{"compound": "RbK2LaI6", "space_group": "R3", "system": "neutral K vacancy (site 2 of 2), 30-atom cell, from the pure elements", "method": "r2SCAN+D4", "remark": "doubtful: it includes the strain energy of another functional's geometry", "E_form [eV]": 4.8}
{"compound": "InGa3P3As", "space_group": "No. 38", "system": "neutral antisite P on the In sublattice (PIn), 32 atoms per supercell, pure elements as reference", "method": "MACE-MPA-0 (machine-learned potential)", "E_form [eV]": 1.8}